{"compound": "a-InGaZnO4 (low density, 5.24 g/cc)", "system": "O atom (bonded to 2 In, 1 Ga and 1 Zn at 1.89 to 2.21 Å), quenched sample no. 1, free of defects", "method": "r2SCAN with semicore states", "remark": "such values missed their lab check; a learned potential made the glass", "¹⁷O NMR quadrupolar coupling parameter C_Q [MHz]": 2.18}
{"compound": "amorphous InGaZnO_x (In/Ga/Zn molar ratio 1/3/6)", "system": "O atom (of a hydroxyl; neighbours Zn at 1.94 Å (which has 4 O), Zn at 2.03 Å (5 O), Zn at 2.07 Å (4 O); H at 1.020 Å; 1.02 Å from the defect) at interstitial H (charge +1; as a hydroxyl; nearest metals Zn at 2.2 Å, Zn at 2.4 Å, Zn at 2.4 Å, Ga at 2.6 Å and Zn at 2.8 Å)", "method": "HSE06 on r2SCAN geometries", "remark": "such values missed their lab check; a learned potential made the glass; includes a lasting rearrangement of the glass", "¹⁷O NMR quadrupolar coupling parameter C_Q [MHz]": -2.67, "EFG asymmetry parameter η": 0.44}
{"compound": "dissociation step TiF(a) → Ti(a) + F(a) on the C49-TiSi2(021) slab terminated by Si (bulk cell a < c < b)", "method": "harmonic transition-state theory on optB88-vdW//rev-vdW-DF2", "remark": "the same calculation in rev-vdW-DF2 missed its lab check on barriers", "log10(k_f/s⁻¹) at 200 °C": 1.1, "log10(k_f/s⁻¹) at 300 °C": 3.1, "log10(k_f/s⁻¹) at 400 °C": 4.4, "log10(k_rev/s⁻¹) at 300 °C, per site at unit coverages": 11.6}
{"compound": "amorphous organosilicate dielectric (SiCOH) averaging 0.67 methyl groups per silicon atom (simulated as Si27C18O45H54)", "system": "reaction Si-O + HBr → Si-Br + H-O of one molecule with one Si-O bond, at a typical Si–O–Si linkage of 150°, breaking bond 1.62 Å, target Si bonded to 3 O and 1 C, leaving O to 2 Si", "method": "r2SCAN+rVV10", "remark": "this method missed its lab check on reaction energies; the glass is a bond-switching model", "reaction free energy ΔG (T = 25 °C, p = 1 bar for each gas) [eV]": 1.18, "reaction free energy ΔG (T = 400 °C, p = 1 bar for each gas) [eV]": 1.74, "reaction free energy ΔG (T = 900 °C, p = 1 bar for each gas) [eV]": 2.45}
{"compound": "the reaction Al(CH3CH(CH2)CH3)3Cl* → Al(CH3CH(CH2)CH3)3* + Cl* on Al-terminated θ-CuAl2(001)", "method": "r2SCAN+rVV10//rev-vdW-DF2", "remark": "the same calculation in rev-vdW-DF2 missed its lab check; no saddle was found on the path", "proposed-path barrier height above the adsorbed initial state [eV]": 0.51}
{"compound": "elementary step CH2C(O)CHC(CH2)O* + * → CH2C(CH)O* + CH2CO* on Ru(10-15)", "method": "rev-vdW-DF2", "remark": "this method missed its lab check", "forward activation barrier from the adsorbed reactant [eV]": 1.11}
{"compound": "h-BN", "space_group": "P63/mmc, no. 194", "system": "O_N, at the measured lattice, charge 0, spin 1/2, about Cs symmetry, nucleus: B with 2 N at 1.47 Å and 1 O at 1.61 Å, with the most spin", "method": "HSE06", "remark": "in a test radical the isotropic part was over 25% off the all-electron value", "principal ¹¹B hyperfine coupling constant of smallest magnitude [MHz]": 306, "principal ¹¹B hyperfine coupling constant with the second-largest absolute value [MHz]": 307, "largest-magnitude principal value of the ¹¹B hyperfine tensor [MHz]": 415, "core-polarization correction to the ¹¹B Fermi-contact hyperfine coupling [MHz]": -41.6}
{"compound": "w-AlN with 6.25% Zr and 2.08% compensating vacancies on the cation sublattice", "system": "(0001) film, biaxial strain ε = 0%, one quasi-random cation arrangement in an Al44Zr3N48 cell", "method": "r2SCAN+rVV10", "remark": "not checked against measurements", "lattice parameter a [Å]": 3.149, "c [Å]": 4.957}